Computed values

Formula & Space group & System & Functional & Remark & Result \\
\hline
SiGeO$_4$ & P2$_1$ & (100) facet, 13.2 Å film & PBEsol & doubtful: it includes the strain energy of another functional's geometry & specific surface energy 1.58 J/m^2 \\
SnSi3O8 & Immm & neutral Si vacancy (6-fold site), 36-atom cell & PBE & - & average outward displacement of the defect's nearest neighbors 0.170 Å; maximum host-atom displacement Δr$_{max}$ 0.329 Å \\
KLiZnS$_2$ & I$\bar{4}$m2 & (100) facet, 5.9 Å film & PBEsol+D3(BJ) & doubtful: it includes the strain energy of another functional's geometry & specific surface energy 0.97 J/m^2 \\
PtVSi & P6$_3$/mmc & (10$\bar{1}$0) facet, 10.9 Å film & PBEsol & - & density of states within about 0.2 eV of the Fermi energy 0.930 states/eV per atom; near-E$_F$ spin polarization 3.00 %; largest local spin magnetic moment μ$_{spin}$ 0.466 Bohr magnetons \\